Calculated properties

Formula; Symmetry; Case; Method; Remark; Result
aqueous [Au(C3H4N2)2(H2O)2]³⁺; -; "square planar, singlet, ligand bound by 2 ring N, protonated at ring N ×2; ligand, in any protonation state: pyrazole"; ωB97M-V/SMD//B3LYP-D4 with no outer waters; -; "net atomic charge of gold from intrinsic atomic orbitals 1.51 e; mean intrinsic atomic orbital charge per pyrazole ligand 0.47 e; mean IAO fragment charge per aquo ligand 0.28 e; q_IAO(most positive H) 0.476 e"
MgO; Fm-3m; Os on Mg's site, net spin 0 μB at charge 0 and 1 μB at charge -1; DFT-r2SCAN; such energies were too low in their lab check; "vertical photoionization energy for electron emission from charge state -1 1.86 eV; vertical optical emission energy, defect to valence band, charge -1 before capture 3.83 eV"
hydroxylated α-Al2O3(0001) (15.3 bridging OH/nm²); -; "Al atom (in AlHO; bonded to O, and to 3 O of the surface) of the adsorbed product of the step (O)2AlMe* + H2O → (O)2Al(OH)* + CH4 (earlier: AlMe3 monomer binds at O-H and loses Me as CH4, then the grafted group loses Me as CH4 to another O-H), adsorbed at an areal density of 0.73/nm²"; HSE06 ΔSCF on r2SCAN+rVV10 geometries; "its lab check passed, but had no case like this; the product may have lower forms"; ΔBE(Al 2p3/2) vs. the substrate peak 0.15 eV
Si0.5Ge0.5(100)-(2×1), with one H on each dimer atom, then modified (added HCl: 3.3 per nm²); -; recoil ejection of SiHCl from the surface, kick along the outward normal to the group SiHCl as a whole, which has 2 Si-Ge bonds to the surface and whose Si lies 3.49 Å below the highest atom, 1.22 nm² cell at 0 K; r2SCAN molecular dynamics; not checked against measurements; estimated outward kinetic energy of the ejected SiHCl after a recoil of 5.953 eV 0.28 eV